{"compound": "MnGa2SiO6", "space_group": "P-6m2", "method": "PBEsol", "magnetic moment per atom [μB per atom]": 0.43}
{"compound": "GeSn2N4", "space_group": "#11", "system": "+3% [001] uniaxial strain", "method": "r2SCAN", "mean atomic volume [Å^3/atom]": 15.4}